First-principles data

Within r2SCAN, NdAu2Al2 (P4/nmm, tetragonal) (remark: metallic, and in good metals electrons carry most of the heat) is found to have a κ$_{e}$ (Wiedemann–Franz, 300 K) of 35 W/m·K, a B/G of 2.51, a speed of longitudinal sound waves of 4.13 km s⁻¹, a transverse wave speed c$_{T}$ of 2.11 km s⁻¹, a mean sound speed of 2.36 km s⁻¹, a characteristic Debye temperature Θ of 258 K and a minimal lattice thermal conductivity (k$_{min}$) of 0.63 W/m·K.
Within r2SCAN, Ag$_{7}$ZnAl$_{4}$ (C2/m) is found to have an average Bader charge of Ag of -0.59 e, an average Bader charge of Zn of 0.20 e and an average Bader charge of Al of 0.98 e.